Within DFT-PBEsol, the (001) surface of U2RuC2 in I4/mmm (18.5 Å film) is found to have an average DOS within approximately ±0.2 eV of the Fermi level of 1.470 states/eV per atom, a spin polarisation in the vicinity of the Fermi level of 38.24 % and a largest local spin magnetic moment μ<sub>spin</sub> of 0.825 Bohr magnetons.
Within DFT-PBEsol, selenium substituting for chlorine (SeCl) in rhombohedral Rb<sub>2</sub>AuCl in R-3m (sublattice concentration 1/7) is found to have a calculated largest gap near E<sub>F</sub> of 2.299 eV and a calculated ε(lowest unoccupied) − ε(highest occupied) of 0.094 eV.
A neutral iron vacancy (VFe) in tetragonal Zr<sub>4</sub>FeCo in I422 (supercell size: 24 atoms, reference: pure elements) was studied in BEEF-vdW (remark: doubtful: it includes the strain energy of another functional's geometry), where its E<sub>f</sub> equals 1.56 eV.
trigonal Cd<sub>4</sub>AlZn<sub>7</sub>S<sub>12</sub> in P3m1 (middle pair) was studied in hybrid DFT (HSE06) (remark: doubtful: it includes the strain energy of another functional's geometry), where its defect–defect interaction energy (negative if attractive) equals 0.256 eV.
rhombohedral Ca<sub>2</sub>Ta<sub>25</sub>C<sub>27</sub> in R-3m (widely separated impurity pair) was studied in GAM, where its average DOS within approximately ±0.4 eV of the Fermi level equals 0.294 states/eV per atom.
the tetragonal PdAuIn<sub>2</sub> (110) surface in P4/mmm (7.0 Å thick) was studied in PET-OMAD-S (machine-learned potential), where its surface energy σ equals 0.60 J/m².
Within DFT (r2SCAN), a (001) film of AuIn (about 13 Å thick, with Sn for the outermost In) (remark: doubtful) is found to have an average DOS within approximately ±0.2 eV of the Fermi level of 0.391 states/eV per atom.
Lithium substituting for silicon (LiSi) in andalusite (Al<sub>2</sub>SiO<sub>5</sub>) (sublattice concentration 1/4) was studied in DFT-PBEsol, where its net spin magnetisation per cell equals 3 Bohr magnetons and its largest local spin magnetic moment μ<sub>spin</sub> equals 0.513 Bohr magnetons.